First-principles data

Calculations on the (010) P2S6Sn2 surface (P2_1/c) (S-terminated, with S beneath, from the bulk band edges) with hybrid DFT (HSE06) yield an ionization energy of 6.3 eV. Calculations on the (100) In2Se4Zn surface (I-4) (Se-terminated, with Se and ZnIn2 beneath, from the bulk band edges) with hybrid DFT (HSE06) yield an ionization energy of 6.9 eV. Calculations on the (100) surface of BiRhO3 (Pnma) (ending in 2 O over Bi, from the bulk band edges) with hybrid DFT (HSE06) yield an ionization energy of 5.7 eV. With hybrid DFT (HSE06), we obtain for the (100) FeK2O7P2 surface (P-42_1m) (O-terminated, with K beneath, from the bulk band edges) an ionization energy of 5.8 eV. Calculations on the (001) N2SeTe2Y4 surface (C2/m) (Te-terminated, with Y beneath, from the bulk band edges) with hybrid DFT (HSE06) yield an ionization energy of 5.7 eV. Calculations on the (001) BaF3 surface (Pmmn) (terminated by 2 F, with Ba beneath, from the bulk band edges) with hybrid DFT (HSE06) yield an ionization energy of 9.8 eV. With hybrid DFT (HSE06), we obtain for the (110) O4SbV surface (I4_1md) (terminated by 2 O, with VSb beneath, from the bulk band edges) an ionization energy of 7.4 eV. With r²SCAN+rVV10, we obtain for the (1110) surface of MgCd4Te5 (I-4m2) (ending in MgCd4Te5 over MgCd4Te5, from the bulk band edges) an ionization energy of 5.6 eV. With hybrid DFT (HSE06), we obtain for the (11-20) Cl3KNi surface (P6_3cm) (KCl-terminated, with 2 Cl beneath, from the bulk band edges) an ionization energy of 7.0 eV. With DFT (r2SCAN), we obtain for the (211) AuRb surface (Pm-3m) (AuRb-terminated, with AuRb beneath, from the bulk band edges) an ionization energy of 3.2 eV. With DFT (r2SCAN), we obtain for the (110) FeSi64 surface (P-43m) (terminated by 16 Si, with 16 Si and 16 Si beneath, from the bulk band edges) an ionization energy of 5.2 eV. With hybrid DFT (HSE06), we obtain for the (001) HgRbSbSe3 surface (P2_1/c) (Hg-terminated, with Se beneath, from the bulk band edges) an ionization energy of 4.8 eV. With r²SCAN+U, we obtain for the (10-10) calcite-type CNiO3 surface (O-terminated, with NiCO beneath, from the bulk band edges) an ionization energy of 7.4 eV. Calculations on the (110) surface of spinel ZnCr2S4 (Fd-3m) (ending in half a plane of S over half a plane of Cr, half a plane of S and ZnCrS2, from the bulk band edges) with DFT (r2SCAN) yield an ionization energy of 6.3 eV. With DFT (r2SCAN), we obtain for the (40-1) Cr5InSe8 surface (Cm) (terminated by 2 Se, with Cr and CrSe beneath, from the bulk band edges) an ionization energy of 5.4 eV. Calculations on the (10-1) Cd5O6Zn surface (C2/m) (O-terminated, with Cd5ZnO4 beneath, from the bulk band edges) with DFT (r2SCAN) yield an ionization energy of 4.9 eV. With hybrid DFT (HSE06), we obtain for the (001) CrCuMnO4 surface (Imma) (Mn2O4-terminated, with Cu beneath, from the bulk band edges) an ionization energy of 6.6 eV. Calculations on the (110) surface of KNiPO4·H2O (Pmn21) (ending in H over O and O, from the bulk band edges) with r²SCAN+U yield an ionization energy of 5.6 eV. Calculations on the (001) Al2BaSe4 surface (Cccm) (terminated by half a plane of Ba, with Se beneath, from the bulk band edges) with r²SCAN+rVV10 yield an ionization energy of 4.5 eV. With hybrid DFT (HSE06), we obtain for the (10-11) 51R-CSi surface (CSi-terminated, with CSi, CSi, CSi and Si9C9 beneath, from the bulk band edges) an ionization energy of 6.3 eV. In the lab, CSi (cubic, F-43m) shows an ionisation energy of 7 eV (photoemission threshold). Calculations on the (001) Al2MnSSe3 surface (P1) (terminated by half a plane of Al, with 2 Se beneath, from the bulk band edges) with hybrid DFT (HSE06) yield an ionization energy of 7.8 eV. Calculations on the (11-1) surface of Cu2Al2Te3S (C2) (ending in Cu over Te, from the bulk band edges) with hybrid DFT (HSE06) yield an ionization energy of 5.7 eV. Calculations on the (010) Ag5Ba2S6Y surface (C2/m) (Ag5Ba2S6Y-terminated, with Ag5Ba2S6Y beneath, from the bulk band edges) with hybrid DFT (HSE06) yield an ionization energy of 5.0 eV. With hybrid DFT (HSE06), we obtain for the (11-20) BaGe7P12 surface (R-3) (P-terminated, with P and BaGe beneath, from the bulk band edges) an ionization energy of 5.2 eV.